Formula	Space group	System	Theory	Computed energy gap [eV]
Rb₂CdF₄	I4/mmm, No. 139	biaxial ε∥ = +1.6%, (001) plane	HSE06 hybrid DFT	5.96
AgAuIn₂	Amm2, No. 38	-	HSE06 hybrid DFT	0.00
NaTe	P63/mmc	on the lattice of NaSe	DFT (PBEsol)	0.18
Mg2Zn2STe3	Pmm2	-	HSE06 hybrid DFT	2.03